corundum (Al2O3), Y at the Al position next to Zr at the Al position, charge 0, spin 1/2, about C3 symmetry, nucleus: O with 3 Al at 1.81 to 1.96 Å and 1 Y at 2.08 Å, 4.07 Å from the atom with the most spin, mean of 3 alike by r2SCAN on HSE06 geometries → ¹⁷O nuclear quadrupole coupling e²Qq/h 3.31 MHz, ∫(ρ↑ − ρ↓) dV over the atom's Voronoi cell 0.005 electrons
monoclinic ZrO2 (P21/c), Ni on Zr's site, charge +2, spin 1, about C1 symmetry, nucleus: O with 3 Zr at 2.03 to 2.21 Å, 2.79 Å from the atom with the most spin by PBEsol on HSE06 geometries (remark: a lower, rearranged state exists; the sign means little, as η is near 1) → ¹⁷O nuclear quadrupole coupling e²Qq/h -1.45 MHz
monoclinic HfO2, Ba at the Hf position next to N at the O position, charge +2, spin 1/2, on the O site with 3 Hf at a mean 2.08 Å, about C1 symmetry, nucleus: O with 3 Hf at 2.06 to 2.10 Å, 2.53 Å from the atom with the most spin by r2SCAN on HSE06 geometries → ¹⁷O nuclear quadrupole coupling e²Qq/h -0.99 MHz, ∫(ρ↑ − ρ↓) dV over the atom's Voronoi cell 0.026 electrons
wurtzite ZnO (P63mc), S on O's site next to S on O's site, charge +1, spin 1/2, about Cs symmetry, nucleus: O with 4 Zn at 1.93 to 1.99 Å, 3.36 Å from the atom with the most spin, mean of 4 alike by r2SCAN on HSE06 geometries (remark: this charge is never the stable one) → ¹⁷O nuclear quadrupole coupling e²Qq/h -0.64 MHz, ∫(ρ↑ − ρ↓) dV over the atom's Voronoi cell 0.014 electrons
ordered Hf0.5Zr0.5O2 (Pc), Y at the Hf position next to H at an interstitial site, polar orthorhombic phase, Hf and Zr in alternate (001) planes, charge +1, spin 1/2, about C1 symmetry, nucleus: O with 2 Zr at 2.11 to 2.16 Å, 1 O at 2.34 Å and 1 Y at 2.38 Å, with the most spin by r2SCAN on HSE06 geometries → ¹⁷O nuclear quadrupole coupling e²Qq/h -8.80 MHz, ∫(ρ↑ − ρ↓) dV over the atom's Voronoi cell 0.537 electrons
beta-Ga2O3 (C2/m), Ca at the Ga position next to Li at the Ga position, charge 0, spin 1/2, on the Ga site with 4 O at a mean 1.84 Å and the Ga site with 6 O at a mean 2.00 Å, about C1 symmetry, nucleus: O with 1 O at 1.31 Å, 1 Ga at 2.18 Å and 1 Ca at 2.43 Å, with the most spin by r2SCAN on HSE06 geometries → ¹⁷O nuclear quadrupole coupling e²Qq/h 15.1 MHz, ∫(ρ↑ − ρ↓) dV over the atom's Voronoi cell 0.511 electrons
α-quartz SiO2 (P3_221), C at the Si position next to S at the O position, charge +1, spin 1/2, about C1 symmetry, nucleus: O with 2 Si at 1.61 Å, 3.29 Å from the atom with the most spin by r2SCAN on HSE06 geometries → ¹⁷O nuclear quadrupole coupling e²Qq/h -5.03 MHz, ∫(ρ↑ − ρ↓) dV over the atom's Voronoi cell 0.018 electrons
rock-salt MgO, Li at the Mg position next to a vacancy on the O sublattice, charge 0, spin 1/2, about C4v symmetry, nucleus: O with 6 Mg at 2.09 to 2.11 Å, 6.33 Å from the atom with the most spin, mean of 4 alike by r2SCAN on HSE06 geometries → ¹⁷O nuclear quadrupole coupling e²Qq/h -0.07 MHz, ∫(ρ↑ − ρ↓) dV over the atom's Voronoi cell 0.001 electrons